* ThMn4Al8 (space group I4/mmm): DFT-r2SCAN magnetic polarization (J = μ_0M) from r2SCAN 0.00 T
* Mn3Ir (space group P63/mmc): DFT-r2SCAN E_f -0.34 eV/atom
* Ba4Mo2TcO12 (space group P63mc): r2SCAN+U E_f -2.64 eV/atom
* CoRuO3 (space group R3c): r2SCAN+U E_f -1.21 eV/atom